Computed values

According to r²SCAN, an In atom (neighbours O at 2.05, 2.13, 2.14, 2.17 and 2.41 Å; nearest metal Ga at 3.05 Å; 3.35 Å from the defect) at interstitial H (charge 0; as H on metal; nearest metals Zn at 1.8 Å, Ga at 2.7 Å, Zn at 2.8 Å, Ga at 3.1 Å and Ga at 3.2 Å) in amorphous InGaZnO4 cooled from the melt at 3 K/ps (remark: a learned potential made the glass; this method's Ga and In couplings were 30 to 70% too small in two measured radicals; the isotropic part lacks core polarization; this form is never the stable one in HSE06) has an isotropic part of the ¹¹⁵In hyperfine tensor of -17.6 MHz, a principal hyperfine parameter A_ii of ¹¹⁵In (smallest in magnitude) of -17.0 MHz, a ¹¹⁵In HFCC (intermediate-magnitude principal component) of -17.6 MHz and an A_max(¹¹⁵In) (hyperfine principal value of largest magnitude) of -18.1 MHz.